{"formula": "Ag2Si2Sr", "sg": "I4/mmm", "case": "(001) in-plane biaxial strain of +1%", "xc": "optB88-vdW", "calculated E_gap [eV]": 0.0}